First-principles data

Crystal; Case; Functional; Remark; Result
ZrSe₂-supported ZrSSe layer (S-Zr-Se bottom to top) in AbC BcA registry; sites labeled bottom to top, uppercase for anions and lowercase for cations, strained to the same lattice parameter; optB86b-vdW; not checked against measurements; "Ev vs. top-surface vacuum level -5.715 eV; conduction band edge Ec relative to the vacuum level on the upper side -5.502 eV"
bilayer of BiTeI (Te-Bi-I from the bottom) in AbC AcB stacking; site letters run upward through the stack, cations lowercase and anions uppercase; DFT (LDA); not checked against measurements; "Ev vs. top-surface vacuum level -5.928 eV; conduction band edge Ec relative to the vacuum level on the upper side -4.742 eV"
MoSe₂ (N = 5) in the AbA–CaC–BcB–CaC–AbA stacking order; site letters run upward through the stack, cations lowercase and anions uppercase; rev-vdW-DF2; not checked against measurements; "Ev vs. top-surface vacuum level -5.287 eV; conduction band edge Ec relative to the vacuum level on the upper side -4.380 eV"
a bilayer of GaSe-type GaInTe2 (Te-Ga-In-Te from the bottom) on GaSe-type GaInTe2 (Te-In-Ga-Te from the bottom) in AbbA BccB stacking; sites lettered from the bottom, anions in capitals; r2SCAN+rVV10; not checked against measurements; "energy of the top of the valence band measured from the vacuum level on the upper side, at 0.12 of the distance from Γ to K -5.288 eV; VBM weight on layer 1 from the bottom 48 %; VBM weight on layer 2 from the bottom 52 %; energy of the conduction band bottom at M with the top-side vacuum level set to zero -4.132 eV; contribution of layer 1 from the bottom to the conduction band minimum 71 %; contribution of layer 2 from the bottom to the conduction band minimum 29 %"
4-layer stack of WSi2N4 in AbBcBbA CaAbAaC AbBcBbA BcCaCcB stacking; site letters run upward through the stack, cations lowercase and anions uppercase; r2SCAN+rVV10; not checked against measurements; "valence band edge Ev at the zone centre relative to the vacuum above the top surface -4.922 eV; VBM weight on layer 1 from the bottom 6 %; VBM weight on layer 2 from the bottom 87 %; VBM weight on layer 3 from the bottom 7 %; VBM weight on layer 4 from the bottom 0.00 %; K-valley conduction band edge Ec relative to the vacuum level on the upper side -2.960 eV"
an α-In2Se3-type monolayer of AlInTe3 (Te-Al-Te-In-Te from the bottom); the polar form is the one with its fourfold metal below, in the reversed form with its fourfold metal above, on the polar form's lattice; DFT (r2SCAN); not checked against measurements; "Ev vs. top-surface vacuum level -4.910 eV; conduction band edge Ec relative to the vacuum level on the upper side -3.574 eV"
a bilayer of GaSe-type GaInS2 (S-In-Ga-S from the bottom) on ZrS2 in AbC BccB stacking; sites lettered from the bottom, anions in capitals, strained to a common lattice; optB86b-vdW; not checked against measurements; "Ev vs. top-surface vacuum level -6.200 eV; conduction band edge Ec relative to the vacuum level on the upper side -5.038 eV"
a parallel bilayer of GaSe-type AlSe on SnS2 in AbC AbbA stacking; sites lettered from the bottom, anions in capitals, strained to a common lattice; DFT (LDA); not checked against measurements; "Ev vs. top-surface vacuum level -5.975 eV; conduction band edge Ec relative to the vacuum level on the upper side -5.296 eV"
1L CdCl₂ on 1L SnSe₂ in parallel orientation with AbC BcA registry; sites labeled bottom to top, uppercase for anions and lowercase for cations, strained to the same lattice parameter; rev-vdW-DF2; not checked against measurements; "Ev vs. top-surface vacuum level -6.099 eV; conduction band edge Ec relative to the vacuum level on the upper side -5.423 eV"
bilayer with ZrSe₂ below and SnSSe above, AbC AcB stacking, SnSSe layered Se-Sn-S from the bottom; sites labeled bottom to top, uppercase for anions and lowercase for cations, strained to the same lattice parameter; DFT (LDA); not checked against measurements; "Ev vs. top-surface vacuum level -5.856 eV; conduction band edge Ec relative to the vacuum level on the upper side -5.617 eV"
a 3-layer stack of α-In2Se3-type In2S3 (fourfold side down) in AbBcA BcCaB CaAbC stacking; sites lettered from the bottom, anions in capitals; r2SCAN+rVV10; "not checked against measurements; rough, as the gap is nearly or fully closed"; "Ev relative to the top-surface vacuum level (maximum at k = 0.29 × ΓM from Γ) -7.412 eV; VBM weight on layer 1 from the bottom 0.00 %; VBM weight on layer 2 from the bottom 0.00 %; VBM weight on layer 3 from the bottom 100 %; CBM energy at the Γ point referenced to the top-surface vacuum level -7.450 eV; contribution of layer 1 from the bottom to the conduction band minimum 0.00 %"
parallel bilayer of GaSe-type AlS in AbbA BccB stacking; site letters run upward through the stack, cations lowercase and anions uppercase; HSE06 on r2SCAN+rVV10 geometries; not checked against measurements; "energy of the top of the valence band measured from the vacuum level on the upper side, at 0.27 of the distance from Γ to K -6.558 eV; VBM weight on layer 1 from the bottom 51 %; VBM weight on layer 2 from the bottom 49 %; energy of the conduction band bottom at M with the top-side vacuum level set to zero -3.993 eV; contribution of layer 1 from the bottom to the conduction band minimum 40 %; contribution of layer 2 from the bottom to the conduction band minimum 60 %"
HfSSe/HfSe₂ van der Waals bilayer in AbC AbC stacking, upper HfSSe layer with Se facing HfSe₂, S facing vacuum and Hf in between; sites labeled bottom to top, uppercase for anions and lowercase for cations, strained to the same lattice parameter; r2SCAN+rVV10; not checked against measurements; "valence band edge Ev at the zone centre relative to the vacuum above the top surface -5.757 eV; VBM weight on layer 1 from the bottom 99 %; VBM weight on layer 2 from the bottom 1 %; energy of the conduction band bottom at M with the top-side vacuum level set to zero -4.971 eV; contribution of layer 1 from the bottom to the conduction band minimum 48 %; contribution of layer 2 from the bottom to the conduction band minimum 52 %"
bilayer of GaSe-type GaInSe2 (Se-In-Ga-Se from the bottom) on GaSe-type GaInSe2 (Se-Ga-In-Se from the bottom) in AbbA CbbC stacking; site letters run upward through the stack, cations lowercase and anions uppercase; DFT (LDA); not checked against measurements; "Ev vs. top-surface vacuum level -5.572 eV; conduction band edge Ec relative to the vacuum level on the upper side -4.511 eV"
6-layer WSe₂ polytype stacked AbA CaC BcB CaC AbA BcB (anion sites in capitals, lettered from the bottom); site letters run upward through the stack, cations lowercase and anions uppercase; rev-vdW-DF2; not checked against measurements; "Ev vs. top-surface vacuum level -5.166 eV; conduction band edge Ec relative to the vacuum level on the upper side -4.150 eV"
3-layer stack of α-In2Se3 (fourfold side down) in AbBcA CaAbC BcCaB stacking; site letters run upward through the stack, cations lowercase and anions uppercase; optB86b-vdW; "not checked against measurements; rough, as the gap is nearly or fully closed"; "Ev vs. top-surface vacuum level -6.441 eV; conduction band edge Ec relative to the vacuum level on the upper side -6.518 eV"
a bilayer of MoSiGeN4 (N-Ge-N-Mo-N-Si-N from the bottom) on MoSiGeN4 (N-Si-N-Mo-N-Ge-N from the bottom) in AbBcBbA BcCaCcB stacking; sites lettered from the bottom, anions in capitals; rev-vdW-DF2; not checked against measurements; "Ev vs. top-surface vacuum level -5.250 eV; conduction band edge Ec relative to the vacuum level on the upper side -4.060 eV"
antiparallel bilayer of H-WTe2 in AbA BaB stacking; site letters run upward through the stack, cations lowercase and anions uppercase; rev-vdW-DF2 with spin-orbit coupling; not checked against measurements; "VB edge position at K relative to E_vac on the upper side -4.652 eV; VBM weight on layer 1 from the bottom 50 %; VBM weight on layer 2 from the bottom 50 %; energy of the conduction band bottom at 0.60 of the Γ-to-K line with the top-side vacuum level set to zero -3.855 eV; contribution of layer 1 from the bottom to the conduction band minimum 50 %; contribution of layer 2 from the bottom to the conduction band minimum 50 %"
α-In₂Se₃-type single layer of AlInSe₂Te whose five atomic planes run Se, Al, Te, In, Se from the bottom up; relaxed from polar initial positions, fourfold metal on the lower side, sixfold on the upper; HSE06 on r2SCAN+rVV10 geometries; "not checked against measurements; another form is lower than the polar one"; "valence band edge Ev at the zone centre relative to the vacuum above the top surface -5.802 eV; CBM energy at the Γ point referenced to the top-surface vacuum level -5.233 eV"
2D heterojunction of monolayer HfSe₂ and polar α-In₂Se₃-structured monolayer Al₂Se₃; 1×1 HfSe₂ on the tetrahedral side of a 1×1 polar layer strained to match, P toward HfSe₂; rev-vdW-DF2 with spin-orbit coupling; "not checked against measurements; rough, as the gap is nearly or fully closed"; "valence band edge Ev at the zone centre relative to the vacuum above the top surface -5.150 eV; VBM weight on layer 1 from the bottom 100 %; VBM weight on layer 2 from the bottom 0.00 %; energy of the conduction band bottom at M with the top-side vacuum level set to zero -5.188 eV; contribution of layer 1 from the bottom to the conduction band minimum 1 %; contribution of layer 2 from the bottom to the conduction band minimum 99 %"
bilayer of GaSe-type GaInS2 (S-In-Ga-S from the bottom) on GaSe-type GaInS2 (S-Ga-In-S from the bottom) in AbbA BaaB stacking; site letters run upward through the stack, cations lowercase and anions uppercase; DFT (LDA); not checked against measurements; "Ev vs. top-surface vacuum level -5.995 eV; conduction band edge Ec relative to the vacuum level on the upper side -4.426 eV"
a 6-layer stack of BN in Ab Bc Ab Bc Ca Bc stacking; sites lettered from the bottom, anions in capitals; optB86b-vdW; not checked against measurements; "Ev vs. top-surface vacuum level -5.860 eV; conduction band edge Ec relative to the vacuum level on the upper side -1.717 eV"
a CuInP2S6-type monolayer of CuInP2Se6; at +4% biaxial strain, relaxed from a polar start, dipole pointing up; r2SCAN+rVV10; not checked against measurements; "VB edge position at K relative to E_vac on the upper side -5.806 eV; CBM energy at the Γ point referenced to the top-surface vacuum level -4.781 eV"
parallel bilayer of CdI2-type ZnBr2 on GaSe in AbbA CaB stacking; sites labeled bottom to top, uppercase for anions and lowercase for cations, strained to the same lattice parameter; DFT (LDA); not checked against measurements; "Ev vs. top-surface vacuum level -5.863 eV; conduction band edge Ec relative to the vacuum level on the upper side -3.830 eV"